compound  symmetry  theory  result
Ca3RhN3  P6_3/m  HSE06 hybrid DFT  calculated min. direct gap 0.59 eV; calculated electronic band gap E_g with SOC included 0.58 eV; calculated lowest direct energy gap with spin–orbit effects 0.61 eV
Ba4Sn2O  P2_1/m  r2SCAN meta-GGA  Ba 5d PDOS at E_F (states/eV/Ba atom) 0.11; Sn 5s PDOS at E_F (states/eV/Sn atom) 0.010; Sn 5p PDOS at E_F (states/eV/Sn atom) 0.11; O 2p PDOS at E_F (states/eV/O atom) 0.006
C14H18Br2N2S2  P-1  r²SCAN+rVV10 shifted to the HSE06 gap  RI at 589 nm (vibration direction 43° from b) 1.62; refractive index at 589 nm at 15° to the c axis 1.90; principal refractive index at 589 nm (45° from a) 2.30
Sc3Fe4Ge4  Immm  r2SCAN meta-GGA  calculated band gap E_g 0.00 eV
CaScAgAu  P4mm  r2SCAN meta-GGA  average net Bader charge per Ca atom 1.35 e; average net Bader charge per Sc atom 1.60 e; average net Bader charge per Ag atom -1.29 e; average net Bader charge per Au atom -1.66 e
RaTe3  P-421m  r²SCAN+rVV10  effective mass of electrons in the (001) plane 0.53 m₀; electron effective mass along the c axis 1.9 m₀
stannite Cu2ZnGeS4  I-42m  r2SCAN meta-GGA  hydrostatic pressure coefficient of the energy gap 50.8 meV/GPa; calculated hydrostatic deformation potential of the gap (dE_g/dlnV) -4.25 eV; calculated hydrostatic deformation potential of the lowest direct gap (dE/d ln V) -4.25 eV; bulk modulus under hydrostatic loading 83.5 GPa
NiF4 (nickel tetrafluoride)  C2/m  r²SCAN+U+rVV10  E_above_hull 140 meV atom⁻¹; volumetric mass density 3.62 g/cm3
Ca2RuIrO6  C2/m  r2SCAN meta-GGA  mean atomic volume 11.2 Å^3/atom
Hf4AuInC2  P-6m2  r2SCAN meta-GGA  Hf 5d PDOS at E_F (states/eV/Hf atom) 0.84; Au 5d PDOS at E_F (states/eV/Au atom) 0.12; In 5s PDOS at E_F (states/eV/In atom) 0.028; In 5p PDOS at E_F (states/eV/In atom) 0.23; C 2p PDOS at E_F (states/eV/C atom) 0.14
Mg4Rh2AgAu  R-3m  r2SCAN meta-GGA  Rh 4d PDOS at E_F (states/eV/Rh atom) 0.65; Ag 4d PDOS at E_F (states/eV/Ag atom) 0.077; Au 5d PDOS at E_F (states/eV/Au atom) 0.097
Na4FeI6F  F-43m  r²SCAN+U+rVV10  d_NN(Na–F) 2.18 Å; d_NN(Fe–I) 2.80 Å
GaAlTe2  P-6m2  r²SCAN+rVV10  elastic tensor component C11 78.7 GPa; elastic tensor component C12 21.0 GPa; elastic tensor component C13 9.0 GPa; elastic tensor component C33 27.8 GPa; elastic tensor component C44 8.7 GPa
zircon-type PaSiO4  -  r2SCAN meta-GGA  O 2p orbital occupancy per atom 4.9; band center ε_2p − E_VBM of occupied O states -6.14 eV
Pt2Zn11  I-43m  r2SCAN meta-GGA  average net Bader charge per Pt atom -1.22 e; average net Bader charge per Zn atom 0.22 e
RaVSe3  Cmc2_1  r²SCAN+rVV10  net magnetic moment μ 0.20 μ_B/atom